DFT results

* K2Co(SeO4)2·2H2O [P-1]: r²SCAN+U largest atomic moment 2.64 μB, magnetisation 0.00 T, lead of parallel spins over the best other order -3 meV per magnetic atom